DFT results

| Crystal | Case | Method | Remark | Result |
|---|---|---|---|---|
| bare Co(0001) | N atom (bonded to 3 C, and to Co of the surface) of intact adsorbed NEt3, coverage 1.19 per nm² | RPBE ΔSCF on r²SCAN+rVV10 geometries | its lab check passed, but had no case like this; the hole is probably overscreened in this small cell | N 1s core-level binding energy relative to E_F (calibrated against one experimental peak) 399.68 eV |
| clean Ge(100)-p(2×2) surface with asymmetric dimers | N atom (in C2H6N; bonded to 2 C, and to Ge of the surface) of the adsorbed product of the step Ta(NMe2)5 → Ta(NMe2)4* + NMe2*, 0.78 nm⁻² coverage | HSE06 ΔSCF on r²SCAN+rVV10 geometries | its lab check passed, but had no case like this; the product may have lower forms | N 1s BE (vs. E_vac of the adsorbate-free surface, one-point calibration to experiment) 402.81 eV |
| (0001) face of beta-Si3N4 bearing 6.0 NH2 and 6.0 NH species per square nanometre | surface N atom (bonded to H and Si, and to Si of the adsorbate; accepting an H bond from N, donating an H bond to N; level with the adsorbate-free surface's top heavy atom) beside the adsorbed product of the step N-SiH(NMe2)2* + H → N-SiH(NMe2)* + HNMe2 (earlier: SiH(NMe2)3 binds at N-H and loses NMe2 as HNMe2), 0.67 nm⁻² coverage | PBEsol ΔSCF on r²SCAN+rVV10 geometries | its lab check passed, but had no case like this; the product may have lower forms | N 1s BE (vs. E_vac of the adsorbate-free surface, one-point calibration to experiment) 401.40 eV; XPS chemical shift of N 1s from the substrate component 0.85 eV |
| a-HfO2 on a-InGaZn4O7 | added N atom (bonded to 1 H at 1.02 Å, 2 Ga at 1.90 to 1.91 Å and 1 Zn at 2.00 Å; 6.7 Å into the amorphous InGaZn4O7 from the interface) at N on O's site with added H (charge 0; 6.8 Å into the amorphous InGaZn4O7 from the interface) in a stack | r²SCAN ΔSCF on HSE06 geometries | atoms' shifts narrowly missed their lab check; one small model of the interface | N 1s core-level binding energy referenced to the a-InGaZn4O7 VBM (calibrated against one experimental line) 396.12 eV |
| TiN(111) with a full NH adlayer extending the nitrogen sublattice | surface N atom (bonded to H and 3 Ti, and to Mg of the adsorbate; 0.1 Å above the adsorbate-free surface's top heavy atom; one of 2 alike) beside the adsorbed product of the step N-H* + MgCp2 → N-Mg(C5H5)* + CpH, 1.08 nm⁻² coverage | PBEsol ΔSCF on r²SCAN+rVV10 geometries | its lab check passed, but had no case like this; an idealized termination; the product may have lower forms | N 1s core-level binding energy relative to E_F (calibrated against one experimental peak) 396.99 eV; XPS chemical shift of N 1s from the substrate component -0.44 eV |
| bare amorphous InGaZnO4 | N atom (in C2H6N; bonded to 2 C, and to Ga and In of the surface) of the adsorbed product of the step Hf(NMe2)3* → Hf(NMe2)2* + NMe2* (earlier: Hf(NMe2)4 dissociates at its bond to NMe2), coverage 0.86 per nm² | r²SCAN ΔSCF on r²SCAN+rVV10 geometries | its lab check passed, but had no case like this; one small patch, and a learned potential made the glass; the product may have lower forms | N 1s BE (vs. E_vac of the adsorbate-free surface, one-point calibration to experiment) 404.94 eV |
| clean c-TaN(100) with a distorted structure | surface N atom (bonded to 5 Ta, and to Ta of the adsorbate; 0.6 Å below the adsorbate-free surface's top heavy atom) beside intact adsorbed TaCl5, 0.65 nm⁻² coverage | RPBE ΔSCF on r²SCAN+rVV10 geometries | its lab check passed, but had no case like this; the thin slab distorts; the surface is metastable, as it has a lower form; the slab is probably too thin, so it may be 0.4 eV off | N 1s core-level binding energy relative to E_F (calibrated against one experimental peak) 398.08 eV; XPS chemical shift of N 1s from the substrate component -0.37 eV |
| hydroxylated anatase TiO2(001) surface (4.7 terminal OH/nm²) | N atom (bonded to 2 H and C, and to Ti of the surface) of intact adsorbed BuNH2, 0.78 nm⁻² coverage | r²SCAN ΔSCF on r²SCAN+rVV10 geometries | the real surface's full reconstruction is left out; at best metastable, as a reacted form is lower | N 1s BE (vs. E_vac of the adsorbate-free surface, one-point calibration to experiment) 405.31 eV |
| amorphous Ta2O5 with 4.7 OH groups/nm² | N atom (in C5H16NSi, which has no bond to the surface; bonded to H, 2 C and Si; donating an H bond to O) of reacted SiMe3(NMe2) (turned into C5H16NSi (with H from the slab, with no bond to the surface)), 0.79 nm⁻² coverage | r²SCAN ΔSCF on r²SCAN+rVV10 geometries | its lab check passed, but had no case like this; one small patch, and a learned potential made the glass; the surface is metastable, as it has a lower form; other products may be lower | N 1s BE (vs. E_vac of the adsorbate-free surface, one-point calibration to experiment) 405.82 eV |
| (10-10) surface of AlN with one NH2 group bound to each outermost aluminum atom and one hydrogen atom to each outermost nitrogen atom | surface N atom (bonded to 3 H and Al; donating an H bond to N, donating an H bond to O; 0.1 Å above the adsorbate-free surface's top heavy atom) beside reacted acetylacetone (enol) (split into C5H7O2 (with no bond to the surface) and H (on N)), 1.08 nm⁻² coverage | r²SCAN ΔSCF on r²SCAN+rVV10 geometries | its lab check passed, but had no case like this; other products may be lower | N 1s BE (vs. E_vac of the adsorbate-free surface, one-point calibration to experiment) 404.05 eV; XPS chemical shift of N 1s from the substrate component 3.18 eV; initial-state part of BE(N 1s) − BE(substrate N 1s) 1.87 eV; ΔBE_final(N 1s) vs. substrate peak 1.31 eV |
| Ru(0001)-p(2×2)-O (θ = 1/4, hcp sites) | N atom (bonded to 2 C and Hf; N-C 1.40 to 1.46 Å, N-Hf 2.11 Å; one of 3 alike) of intact adsorbed Hf(NEt2)4, 0.57 nm⁻² coverage | RPBE ΔSCF on r²SCAN+rVV10 geometries | its lab check passed, but had no case like this | N 1s core-level binding energy relative to E_F (calibrated against one experimental peak) 397.29 eV |
| hydroxyl-covered β-Ga2O3(010) slab with 5.8 terminal and 5.8 bridging OH per nm² of surface | N atom (in NH2; bonded to 2 H, and to Ga of the surface; accepting an H bond from O) of the adsorbed product of the step OH* + NH3 → NH2* + H2O, 0.73 nm⁻² coverage | HSE06 ΔSCF on r²SCAN+rVV10 geometries | its lab check passed, but had no case like this; the product may have lower forms | N 1s BE (vs. E_vac of the adsorbate-free surface, one-point calibration to experiment) 403.17 eV |